First-principles data

| Formula | Method | Remark | Adsorption energy referenced to the isolated gas-phase atom (negative if bound) [eV] |
|---|---|---|---|
| isolated Ru adatom on Cu(111) whose top layer contains Pt at a fraction of 1/4 | r2SCAN+rVV10 | this method missed its lab check on metal adatoms; the added element's arrangement is assumed | -3.447 |